* C12H8O4 (C2/c): DFT-HSE06 computed energy band gap 2.98 eV
* Sn2P5O15 (Pc): DFT-r2SCAN computed energy band gap 1.11 eV